Simulation summary

r²SCAN+rVV10//rev-vdW-DF2 predicts that SiH2Cl2(ads) → SiHCl2(ads) + H(ads) on Ni-terminated δ-Ni2Si(100) (axes b < a < c), Cl-precovered at 5.7 nm⁻² (supercell area of 1.05 nm²) (remark: the same calculation in rev-vdW-DF2 missed its lab check on clean surfaces' barriers) has a transition-state energy relative to the gas-phase reactant of -1.23 eV and a transition-state energy relative to that on the clean surface, both referenced to the gas phase of 0.85 eV. r²SCAN molecular dynamics gives one impact of a neutral 25 eV He atom on Si(100)-(2×1), with one Cl on each dimer atom (incident along the normal, aimed at a point 0.1 Å from the highest Si atom, on a line that passes 0.75 Å from Cl 1.9 Å above the top and 0.10 Å from Si at the top, slab at 0 K) (remark: one trajectory, not a mean) a max. He depth relative to the highest host atom (positive below, negative above) of 0.15 Å, a closest-approach distance r_min of the projectile to any chlorine atom of 1.10 Å, a closest-approach distance r_min of the projectile to any silicon atom of 0.93 Å, a highest recoil energy among the slab's silicon atoms of 5.63 eV and a highest recoil energy among the slab's chlorine atoms of 2.90 eV.